DFT results

Q: What does hybrid DFT (HSE06) give for Au2CdGeS4 in Pmn21 (+1.6% biaxial strain in the (100) plane, other dimensions held)?
A: The calculated band gap is 2.08 eV.

Task: estimate the r2SCAN+rVV10 result for Li5MnPt6 in Immm, #71 (same cell size and shape as Mg5MnPt6).
Answer: calculated band gap 0.00 eV

Q: What does TASK give for In4GaN4Sb in R3m?
A: The calculated band gap is 0.00 eV.

Task: estimate the DD-PBE0 result for cubic perovskite potassium niobate.
Answer: calculated band gap 2.73 eV